At the r²SCAN+rVV10 level, Zn2Sn2Sb3As [No. 5] shows a volume per atom of 29.5 A^3/atom.
According to r2SCAN, Y6CdTl5 [No. 65] has a volume per atom of 26.8 A^3/atom.